Compound & Symmetry & System & Theory & Remark & Result \\
\hline
diamond cubic Si & Fd$\bar{3}$m & Ni interstitial defect, global-minimum configuration found for each charge state & r2SCAN & - & lowest principal value of the force dipole tensor at defect charge q = 0 (positive when it dilates the crystal) 1.9 eV; intermediate principal elastic dipole component, charge 0 (sign convention: positive = expansive) 1.9 eV; largest principal value of the elastic dipole tensor in charge state 0 (positive for lattice expansion) 4.0 eV \\
adsorbed SiN(C(CH$_{3}$)(NCH$_{3}$))(CH$_{3}$) on the (111) surface of nickel & - & - & r2SCAN+rVV10//rev-vdW-DF2 & the same calculation in rev-vdW-DF2 missed its lab check & ΔE$_{f}$ [CH$_{4}$(g)/NH$_{3}$(g)/SiH$_{4}$(g)/H$_{2}$(g) reference] 2.79 eV \\
a-InGaZnO$_{4}$ at a low density of 5.24 g/cm³ & - & O atom (bonded to 1 In, 1 Ga and 1 Zn; 2.52 Å from the defect) at interstitial H (charge -1; as H on metal; nearest metals Ga at 1.6 Å, Ga at 1.8 Å, Ga at 2.6 Å, Zn at 2.7 Å and Zn at 3.4 Å) & HSE06 on r2SCAN geometries & such values missed their lab check; a learned potential made the glass; usually not the lowest form at this charge & ¹⁷O quadrupolar coupling constant C_Q 4.60 MHz \\
monoclinic HfO2 & P21/c & Ti on Hf's site, charge +1, spin 1/2, about C1 symmetry, nucleus: O with 3 Hf at 2.03 to 2.15 Å, 2.73 Å from the atom with the most spin & r2SCAN on HSE06 geometries & in a test radical the isotropic part was over 25% off the all-electron value & ¹⁷O isotropic hyperfine coupling constant -10.2 MHz; oxygen-17 anisotropic hyperfine constant b, defined by A∥ = a + 2b -9.59 MHz \\
CHCHC* decomposition to CHC* and CH* over the Si-terminated (210) facet of TiSi (lattice parameters ordered b < c < a) & - & - & r2SCAN+rVV10//rev-vdW-DF2 & the same calculation in rev-vdW-DF2 missed its lab check & E$_{a}$ from the adsorbed reactant 1.43 eV \\
bare molybdenum(110) & - & bis(tert-butylimido)bis(dimethylamido)molybdenum adsorbed on a full inhibitor layer of ethanol (bound by EtOH → C2H5O* + ½ H2; 5.9 per nm²), less one molecule per cell,, 1.54 nm² surface unit cell & transition-state theory on optB88-vdW//r2SCAN+rVV10 & not checked against measurements; the reference layer relaxed to a lower form; with estimated vibrations & base-10 logarithm of the rate constant for desorption of the intact molecule in s⁻¹ at 150 °C 9.4; base-10 logarithm of the rate constant for desorption of the intact molecule in s⁻¹ at 250 °C 11.4; base-10 logarithm of the rate constant for desorption of the intact molecule in s⁻¹ at 350 °C 12.7 \\
fluorinated rutile SnO$_{2}$ (110) facet with 9.3 × 10¹⁴ F atoms/cm² & - & reaction Sn* + 4 F* + 4 Sn(acac)2(g) → Sn vacancy + Sn(acac)4(g) + 4 SnF(acac)(g) at a top Sn atom (originally bonded to 5 O and 1 F), surface unit cell of 1.29 nm² & ωB97M-V//r2SCAN+rVV10 & r2SCAN+rVV10 missed its lab check on which materials etch; sensitive to the slab's thickness & ΔE$_{rxn}$ per atom removed (overall reaction) 5.45 eV \\
gas-phase reaction YCl2(OtBu) → YCl2 + OtBu & - & - & PBE0-D3(BJ) & - & interatomic distance from yttrium to the oxygen atom of the leaving ligand in the reactant 1.965 Å; total Wiberg-Mayer bond order to the leaving ligand 1.05; relaxed bond force constant k$_{relaxed}$ for the bond that dissociates 351 N/m; Q$_{Bader}$(L), L = leaving ligand, reactant geometry -0.67 e; electronic dissociation energy to frozen fragments 497 kJ mol⁻¹ \\
inward diffusion of B at the ferromagnetic Co(0001) surface & - & 2.1 B atoms/nm², from its most stable site on the surface to that up to 2.15 Å deep & RPBE + harmonic transition-state theory on rescaled rev-vdW-DF2 geometries and vibrations & not checked against measurements & log₁₀(k/s⁻¹) at 200 °C -0.9; log₁₀(k/s⁻¹) at 300 °C 1.5; log₁₀(k/s⁻¹) at 400 °C 3.1 \\
[In(C$_{4}$H$_{5}$NO$_{4}$)(H$_{2}$O)$_{4}$]⁺ cation in water & - & capped trigonal prismatic, singlet, ligand bound by 1 amine N and 2 carboxyl O; ligand, in any protonation state: iminodiacetate & ωB97M-V/SMD//B3LYP-D4 with no outer waters & - & Wiberg bond order, In–carboxyl O (minimum) 0.36; In–O(ligand carboxyl) Wiberg bond order (max.) 0.37; In–N(amino) WBI 0.31; lowest In–H2O bond order (Wiberg) 0.26; max Wiberg BO for In–aqua bonds 0.28 \\
surface decomposition of CH$_{2}$C(CH$_{2}$)NH$_{2}$* to CH$_{2}$C(CH$_{2}$)NH* + H* on the Al termination of θ-CuAl$_{2}$(001) & - & - & harmonic transition-state theory on RPBE//rev-vdW-DF2 & - & log10(k$_{f}$/s⁻¹) at 200 °C 1.4; log10(k$_{f}$/s⁻¹) at 300 °C 3.3; log10(k$_{f}$/s⁻¹) at 400 °C 4.6 \\
wurtzite Al$_{0.75}$Sc$_{0.25}$N with 12.5% In on the cation sublattice & - & fully relaxed, single Al$_{30}$Sc$_{12}$In$_{6}$N$_{48}$ SQS & r2SCAN+rVV10 & - & longitudinal bulk acoustic wave velocity along the c axis, open circuit 8.45 km s⁻¹ \\